At the rev-vdW-DF2 level, a parallel bilayer of MoSi2N4 midway between AbBcBbA BcCaCcB and AbBcBbA CaAbAaC stacking (under a vertical pressure of 2 GPa, sites lettered from the bottom, anions in capitals) (remark: not checked against measurements) shows an energy (enthalpy) relative to AbBcBbA BcCaCcB stacking of 18.45 meV per unit cell and an interlayer distance between facing atomic planes of 2.903 Å.

At the rev-vdW-DF2 level, a parallel bilayer of WSi2N4 in AbBcBbA AbBcBbA stacking (1 GPa out-of-plane compression, bottom-to-top site notation, anions capitalized) (remark: not checked against measurements) shows an energy (enthalpy) relative to AbBcBbA BcCaCcB stacking of 78.81 meV per unit cell and an interlayer distance between facing atomic planes of 3.355 Å.